DFT results

PBEsol run on ordered NbTaGe0.5Si0.5 [P4mm] finished: ΔH_f = -0.42 eV per atom